First-principles data

crystal; symmetry; case; method; remark; result; measured
BaTlP; #62; -; r2SCAN meta-GGA; -; total magnetic moment per atom 0.0 μB per atom; -
Cu7Ge2; P-62m; (11-21) surface; r2SCAN meta-GGA; -; surface formation energy 0.9 J m⁻²; -
β-iron disilicide; -; -; Boltzmann equation in r2SCAN; -; "off-diagonal fraction κ_OD/κ_L at room temperature (BTE, r2SCAN) 2.73 %; lattice thermal conductivity anisotropy ratio κ_max/κ_min at room temperature (BTE, r2SCAN) 1.02; r2SCAN BTE phonon thermal conductivity κ_ph in the direction of poorest heat conduction at room temperature 26.59 W m-1 K-1; mean relative spectral width of the phonon modes at room temperature from Boltzmann transport theory at the r²SCAN level 0.32 %; r2SCAN direction-averaged lattice thermal conductivity κ_L at room temperature 26.91 W m-1 K-1"; thermal conductivity = 12.2 W/(m K) (polycrystal, 293 K)
Mg6CBi2; #225; -; r2SCAN meta-GGA; with spin-orbit coupling; formation energy ΔE_cp relative to the most competing phases 41 meV atom⁻¹; -
tellurium disulfide; #166; -; DD-r2SCANH with spin-orbit coupling; -; computed energy gap 0.7 eV; -
Mn2FeO3; #3; -; r2SCAN+U; -; bulk elastic modulus 161 GPa; -
Fe9Al3S16; #115; -; r2SCAN meta-GGA; -; computed energy gap 0.0 eV; -
Cu2BeO2; #139; -; r2SCAN+U; -; "ρ_calc 4.31 g cm⁻³; formation energy ΔE_cp relative to the most competing phases 96 meV atom⁻¹"; -
RaNbO3; #194; -; HSE06 hybrid DFT; -; "computed minimum direct energy gap 1.06 eV; ρ_calc 8.13 g cm⁻³; formation energy ΔE_cp relative to the most competing phases 34 meV atom⁻¹"; -
Cu2Zn3(AsO4)3; #15; -; r2SCAN+U; -; "ρ_calc 5.14 g cm⁻³; formation energy ΔE_cp relative to the most competing phases 3 meV atom⁻¹"; -
Rb8In27Sb19; #146; -; HSE06 hybrid DFT; -; computed minimum direct energy gap 0.47 eV; -
γ-GeSi2N4; -; -; HSE06 hybrid DFT; -; "computed minimum direct energy gap 4.70 eV; computed band gap including spin-orbit coupling 4.66 eV"; -
Cs2InHfV3O12; #198; temperature: 300; r2SCAN+U; -; c-axis lattice thermal conductivity at room temperature from the Boltzmann transport equation with r2SCAN+U 1.07 W m-1 K-1; -
Co3Ni; #194; -; r2SCAN meta-GGA; -; total magnetic moment per atom 1.5 μB per atom; -
YScTe2Se2; #2; -; r2SCAN meta-GGA; -; "G-modulus 25 GPa; elastic modulus 63 GPa"; -
Zn3Ga9O16; #115; -; r2SCAN meta-GGA; -; "lowest principal plasma energy 2.02 eV; second-largest principal plasma energy ħω_p as a fraction of the largest 1; solar absorptance α_s (flat surface) 73 %; visible light transmittance of a film 10 nm thick 98 %; −ε_1/ε_2 at 633 nm 0.00; reflectivity at 633 nm 2 %"; -
ZnSiSe3; #8; -; r2SCAN meta-GGA; -; electronic dielectric permittivity ε_el (r2SCAN meta-GGA) 6.75; -
Fe2CoRh; #51; -; G₀W₀@PBEsol; -; "τ_e at 2 eV (G₀W₀, PBEsol starting point) 2.1 fs; electron inelastic mean free path at 2 eV (G0W0 on top of PBEsol) 1.4 nm; electron inelastic mean free path at 5 eV (G0W0 on top of PBEsol) 1.2 nm; hole lifetime at 2 eV (G0W0 on PBEsol) 5.0 fs; hole λ_inel (2 eV, G₀W₀ on PBEsol) 0.7 nm; majority-to-minority electron IMFP ratio λ↑/λ↓ at 2 eV from G₀W₀ with a PBEsol starting point 17.3"; -
AgPtRhO4; #10; -; r2SCAN meta-GGA; -; formation energy -0.6 eV per atom; -
Ta2In2CS2; #166; -; r2SCAN, from the Fermi surface; -; mean plasma frequency 5.56 eV; -
AgIr3O8; #12; -; r2SCAN meta-GGA; -; "ρ_calc 10.20 g cm⁻³; formation energy ΔE_cp relative to the most competing phases 24 meV atom⁻¹; cohesion energy 4.64 eV per atom; DOS at the Fermi level 0.43 per eV per atom"; -
lithium metathiogermanate; #36; -; HSE06 hybrid DFT; -; computed energy gap 3.5 eV; -
Co7Pt; #225; -; r2SCAN meta-GGA; -; cell volume per atom 12 Å3/atom; -
scrutinyite (lead dioxide); -; (120) surface; r2SCAN meta-GGA; -; surface formation energy 1.0 J m⁻²; -
BeSiAs2; Pmc21; -; r2SCAN meta-GGA; -; formation energy -0.3 eV per atom; -
LiSr2InB4O10; #14; -; HSE06 hybrid DFT; -; "computed minimum direct energy gap 5.87 eV; computed band gap including spin-orbit coupling 5.86 eV"; -
(11-21) ZrPd2Be3 surface; #191; -; r2SCAN+rVV10; -; surface formation energy 2.2 J m⁻²; -
GdFeNi4; Pmma; -; r2SCAN meta-GGA; -; cell volume per atom 14 Å3/atom; -
SrPbLuTaO6; P21; -; HSE06 hybrid DFT; -; cell volume per atom 14 Å3/atom; -
RuSi3; P63/mmc; -; r2SCAN meta-GGA; -; "ρ_calc 5.40 g cm⁻³; formation energy ΔE_cp relative to the most competing phases 493 meV atom⁻¹; cohesion energy 5.01 eV per atom; DOS at the Fermi level 0.35 per eV per atom"; -
(130) PtZn4 surface; #8; -; r2SCAN meta-GGA; -; surface formation energy 1.2 J m⁻²; -
NiAs-type MnSe; P63/mmc; (20-23) surface; r2SCAN meta-GGA; -; surface formation energy 0.6 J m⁻²; -